formula, symmetry, case, theory, remark, result
tetragonal strontium palladium titanium oxide Sr2PdTiO6, "I4/m, #87", -, r²SCAN+SOC, "The undoped crystal's own electrons and holes change the coefficient by 10 μV/K or more up to 10¹⁸ per cm³ at 600 K and up to 10¹⁹ at 900 K, and the second set's often at heavier doping and lower temperature too. Those values, of which some even have their sign reversed, hang on the gap, and on giving electrons and holes the same relaxation time. r2SCAN usually makes a gap too narrow. HSE06 gives these bands a gap of 2.27 eV", a-axis electrical conductivity per relaxation time σ/τ of the undoped material at 600 K 0.0024 ×10¹⁸ per Ω m s; a-axis electrical conductivity per relaxation time σ/τ of the undoped material at 900 K 0.10 ×10¹⁸ per Ω m s; intrinsic c-axis conductivity per unit relaxation time (σc/τ) at T = 600 K 0.00097 ×10¹⁸ per Ω m s; intrinsic c-axis conductivity per unit relaxation time (σc/τ) at T = 900 K 0.060 ×10¹⁸ per Ω m s
hexagonal Sr7H12Cl2, "P-6, #174", -, DFT (r2SCAN), -, high-frequency dielectric constant 3.62; ionic permittivity 5.51; index of refraction (n) 1.90; optical anisotropy Δn 0.023; reflectance in the transparent region below the gap 0.097; electronic dipole polarizability 37.6 Å³ per formula unit
alpha-sodium aluminum hydride, -, -, DFT (r2SCAN), -, calculated bandgap energy 5.21 eV
cubic intermetallic GdNiBi, "F-43m, #216", -, DFT (r2SCAN), -, rms vibrational amplitude of gadolinium along a single axis at T = 298 K 0.075 Å; rms vibrational amplitude of nickel along a single axis at T = 298 K 0.090 Å; rms vibrational amplitude of bismuth along a single axis at T = 298 K 0.074 Å
alpha-hafnium oxide phosphate, -, hole carriers, r²SCAN+SOC, -, S at carrier concentration 1e+18 cm⁻³ and T = 900 K 814 uV/K; S at carrier concentration 1e+19 cm⁻³ and T = 900 K 616 uV/K; S at carrier concentration 1e+20 cm⁻³ and T = 900 K 418 uV/K; S at carrier concentration 1e+21 cm⁻³ and T = 900 K 220 uV/K
triclinic copper manganese oxide CuMnO3, "P-1, #2", 600 K, r²SCAN+U, -, lattice thermal conductivity 6.5 W/mK; lattice thermal conductivity without isotope scattering 6.5 W/mK; lattice thermal conductivity κL for 100 nm grains 4.8 W/mK; phononic thermal diffusivity 1.7 mm²/s; isochoric volumetric heat capacity 3.93 MJ/(m³ K); Cv-weighted anharmonic phonon linewidth as % of frequency 2.5
orthorhombic cesium samarium copper selenide CsSm2CuSe4, "Cmcm, #63", -, hybrid DFT (HSE06), -, high-frequency dielectric constant 6.23; index of refraction (n) 2.50; optical anisotropy Δn 0.168; reflectance in the transparent region below the gap 0.183; electronic dipole polarizability 33.8 Å³ per formula unit
trigonal Bi2SbSe3, "P-3m1, #164", -, r²SCAN+rVV10, -, rms vibrational amplitude of bismuth along a single axis at T = 298 K 0.114 Å; rms vibrational amplitude of antimony along a single axis at T = 298 K 0.134 Å; rms vibrational amplitude of selenium along a single axis at T = 298 K 0.106 Å
orthorhombic BaGeSe2, "Pmc21, #26", -, r²SCAN+rVV10, -, rms vibrational amplitude of barium along a single axis at T = 0 K 0.040 Å; rms vibrational amplitude of germanium along a single axis at T = 0 K 0.049 Å; rms vibrational amplitude of selenium along a single axis at T = 0 K 0.047 Å
CuNiAuO4, Imma, at 300 K, r²SCAN+U, -, frequency below which phonons contribute 50% of κL in 100 nm grains 68 1/cm; frequency below which phonons contribute 90% of κL in 100 nm grains 228 1/cm
monoclinic Zn2Si2SbAs3, "C2, #5", -, HSE06+SOC, -, relaxation-time-normalized electrical conductivity of the undoped crystal at 900 K 0.0014 ×10¹⁸ per Ω m s
D022 HfGa3, I4/mmm, -, DFT (r2SCAN), -, largest phonon frequency in the Brillouin zone 237 1/cm; phonon band centre 142 1/cm; Debye characteristic temperature from the first moment of the phonon spectrum 272 K; widest gap in the phonon density of states 0 1/cm; zero-point energy (ZPE) 26.4 meV per atom; isochoric specific heat capacity (298 K) 0.247 kJ/(kg K)
rhombohedral Sr6CaHfB6O18, "R-3, #148", -, DFT (r2SCAN), -, linear thermal expansion coefficient αa at 300 K 21.0 ppm/K; axial thermal expansivity (1/b)(db/dT) at 300 K 21.0 ppm/K; c-axis CTE at 300 K 6.1 ppm/K
tetragonal Mg2Ca2GeSi, "P4mm, #99", 300 K, DFT (r2SCAN), -, median heat-carrier MFP 26 nm; median group velocity of heat-carrying phonons 3.2 km/s; median lifetime of heat-carrying phonons 7.6 ps
LiMnVF6, P42nm, -, PBEsol+U, -, highest LO frequency of the IR-active modes 604 1/cm
CsLaZnTe3, Cmcm, -, r²SCAN+rVV10, -, isochoric specific heat capacity (298 K) 0.204 kJ/(kg K)